Simulation summary

Si on Co sites at the coincidence-matched Ti(0001)/B20 CoSi(001) interface, substituting for Co 1.1 Å from the interface plane, one antisite atom per 1.15 nm², matched at 6:15 surface cells, rotated by 0°, Ti strained by 3.4% and -0.5%; DFT (r2SCAN) (remark: not checked against measurements; an idealized interface, with no sites tried inside the Ti; the partner has distorted; r2SCAN probably overstates its magnetism; a lower, rearranged form isn't counted; may not be fully relaxed; the host has moments that may be an artifact; the interface was relaxed in a higher electronic state); segregation energy relative to a substitutional site in bulk CoSi (negative = favorable segregation) -1.53 eV
a-GaZnO (Ga:Zn = 1:5), Zn atom (bonded to 4 O; 3.88 Å from the defect) at an O vacancy (charge +2; the missing O was bonded to 4 Zn; nearest metals Zn at 2.3 Å, Zn at 2.4 Å, Zn at 2.6 Å, Zn at 3.3 Å and Zn at 3.4 Å); LAK on r2SCAN geometries (remark: such values missed their lab check; a learned potential made the glass); ⁶⁷Zn quadrupolar coupling constant C_Q -23.1 MHz
clean GaP(110), etch step (*Br)2(*PH)GaBr → the surface without it + GaBr3(g) (GaBr3 leaving; once the site has reacted with 3 HBr), 1.25 nm² cell; ωB97M-V//r2SCAN+rVV10 (remark: not checked against measurements; no saddle was found); activation barrier 1.51 eV
Si(100)-(2×1) with one Si–NH2 and one Si–H on every dimer (same-side NH2 ordering along the row), reaction N-H* + ZrCp(NMe2)3 → N-Zr(C5H5)(NMe2)2* + HNMe2 (first ligand exchange), 1.18 nm² cell; RPBE//r2SCAN+rVV10 (remark: r2SCAN+rVV10 missed its lab check on barriers); forward barrier from the adsorbed state 1.28 eV; barrier height measured from the separated reactants 1.73 eV; activation barrier for the reverse reaction, starting from the adsorbed products 0.53 eV; effective barrier with desorption included (largest climb from any state to a later one along the reaction path) 1.73 eV
amorphous In-Ga-Zn oxide (In:Ga:Zn = 1:1:2), Zn atom (bonded to 3 O; to 4 O without the defect; 2.50 Å from the defect) at an O vacancy holding two H (charge +2; as one H on metal and a hydroxyl; the missing O was bonded to 1 Ga and 2 Zn; nearest metals Ga at 1.9 Å, Zn at 2.0 Å, Zn at 2.5 Å, Ga at 3.3 Å and Zn at 3.4 Å); HSE06 on r2SCAN geometries (remark: such values missed their lab check; a learned potential made the glass); ⁶⁷Zn quadrupolar coupling constant C_Q 52.3 MHz
α-cristobalite SiO2 cut along the (101) plane and hydroxylated to 4.9 Q³ Si–OH groups per nm², etch step (*O)3SiF + H2O(g) → (*O)2SiF(OH) + *OH (H2O breaking the Si-O back bond; biaxially strained by +2%), 1.70 nm² cell; transition-state theory on HSE06-D3(BJ)//r2SCAN+rVV10 (remark: r2SCAN+rVV10 missed its lab check on barriers; a higher saddle may lie on the way); common logarithm of the rate in s⁻¹ per empty site for crossing the barrier from the gas at 1 Torr and 25 °C -15.1; common logarithm of the rate in s⁻¹ per empty site for crossing the barrier from the gas at 1 Torr and 250 °C -7.7; common logarithm of the rate in s⁻¹ per empty site for crossing the barrier from the gas at 1 Torr and 600 °C -3.7; log base 10 of the per-second reaction rate constant of the adsorbed species at 25 °C -14.9; log base 10 of the per-second reaction rate constant of the adsorbed species at 250 °C -3.2; log base 10 of the per-second reaction rate constant of the adsorbed species at 600 °C 3.1
ZrCp adsorbed on Al-terminated D023-ZrAl3(110); rev-vdW-DF2 (remark: this method missed its lab check); formation energy with Zr(s), CH4(g) and H2(g) as reference states 3.45 eV
amorphous phase of In-Ga-Zn-O with 2:1:3 cation stoichiometry, In atom (bonded to 5 O at 2.05 to 2.27 Å), defect-free, quenched sample 3; LAK on r2SCAN geometries (remark: such values missed their lab check, which had only other elements; a learned potential made the glass); C_Q (e²qQ/h) of ¹¹⁵In -138 MHz